Calculated properties

AuLi2NbO4 in P-6m2; MACE-MPA-0 (machine-learned potential) (remark: without LO-TO splitting); top optical phonon: 756 cm-1
antifluorite Mg2Pb; PET-OMAD-S (machine-learned potential); energy of formation: -0.11 eV/atom; vs experimental value: formation enthalpy = -52.72 kJ/mol
HfO4Sn in F-43m; DFT (PBE); static permittivity: 4.0
BrFRb2 in P4/mbm, at 4 GPa; PET-OMAD-S (machine-learned potential); volume: 25.1 Å³/atom
InLaPt4 in F-43m, +1% biaxial strain in the (001) plane; r2SCAN meta-GGA; density of states within about 0.2 eV of the Fermi level: 0.431 states/eV per atom
Ga3AlN4 in Pm, at 16 GPa; DFT (PBE); hole mass (harmonic mean over directions): 0.616 m_e
Ag2BaTe4Zr in Cmm2, at 2 GPa; DFT (PBE); lattice constant a: 8.683 Å; lattice constant b: 10.39 Å; lattice constant c: 5.807 Å; density: 6.054 g/cm³; mean distance to the nearest neighbour: 2.832 Å; shortest distance from Te to its first shell of neighbours: 2.715 Å
Ba2CeO6Zr in P4/mmm; DFT (PBEsol); theoretical band gap: 2.31 eV